Crystal	Symmetry	System	Theory	Remark	Intragrain lattice thermal conductivity along a for a grain size of 100 nm [W/(m K)]	Intragrain lattice thermal conductivity along b for a grain size of 100 nm [W/(m K)]	Grain-interior phonon thermal conductivity parallel to c at 100 nm grain size [W/(m K)]
La<sub>4</sub>NS<sub>3</sub>Cl<sub>3</sub>	P6<sub>3</sub>mc	temperature: 300 K	DFT (r2SCAN)	-	0.64	0.64	0.92
BiPt3O8	P63mc	at 300 K	DFT (r2SCAN)	metallic, and in good metals electrons carry most of the heat; the lattice part leaves out scattering by electrons, so may be too high	10	10	2.4